Simulation summary

compound  space group  case  theory  result
HfW2N4  Pmc21  -  DFT-r2SCAN  incompressibility 285 GPa
monoclinic Ti3Ta7 intermetallic  No. 10  -  DFT-PBEsol  volumetric mass density 13.48 g cm⁻³; energy relative to competing phases 41 meV/atom; DOS(E_F) 1.47 per eV per atom
Li2Fe4B5  Fmmm  -  DFT-PBEsol  largest local moment 1.67 μ_B; saturation magnetization 0.00 T; absolute value of the spin polarization at E_F 0.00 %; energy advantage of parallel spin alignment over the best alternative arrangement -9 meV per magnetic atom
monoclinic lithium vanadium oxide Li2VO3  No. 15  -  r2SCAN+U  volumetric mass density 3.65 g cm⁻³; energy relative to competing phases 31 meV/atom
Heusler MnRh2Ge  No. 225  -  DFT-PBEsol  minimum eigenvalue of the electron-phonon resistivity tensor ρ_e-ph at 300 K 23.58 μΩ·cm; average transport spin polarization P (phonon scattering only) 47 %; unsigned mean current spin polarisation with phonon scattering alone 47 %; maximum current spin polarization in any direction (electron–phonon scattering only) 47 %
monoclinic MgP4Te  No. 7  -  r2SCAN+rVV10  volumetric mass density 3.03 g cm⁻³; energy relative to competing phases 38 meV/atom; cohesive energy of the solid 3.39 eV atom⁻¹
hexagonal MoWTe2Se2  No. 187  carriers: holes  full matrix elements in PBEsol, on HSE06's bands  μ_p (full-matrix-element calculation) 31 cm² V⁻¹ s⁻¹
orthorhombic cesium yttrium silver telluride CsY2Ag3Te5  No. 63  -  DFT-HSE06  theoretical direct band gap 1.85 eV; theoretical E_g^SOC 1.54 eV